Computed values

[DFT-PBEsol] zircon-type BTaO₄(1 0 0), 9.3 Å film: mean nearest-neighbour (NN) spacing = 1.559 Å, height difference between the highest and lowest nuclei in the film = 8.397 Å, smallest interatomic separation = 1.435 Å
[DFT-PBEsol] Ni3Sn4 (C2/m), (001) surface, 10.0 Å film: mean nearest-neighbour (NN) spacing = 2.537 Å, height difference between the highest and lowest nuclei in the film = 8.124 Å, smallest interatomic separation = 2.465 Å
[DFT-PBE] CdZnO2 (Cm), (010) surface, 6.8 Å film: mean nearest-neighbour (NN) spacing = 1.991 Å, height difference between the highest and lowest nuclei in the film = 5.411 Å, smallest interatomic separation = 1.876 Å
[DFT-r2SCAN] alpha-quartz GeO2 (P3221), (0001) surface, 5.7 Å film: mean nearest-neighbour (NN) spacing = 1.695 Å, height difference between the highest and lowest nuclei in the film = 4.843 Å, smallest interatomic separation = 1.629 Å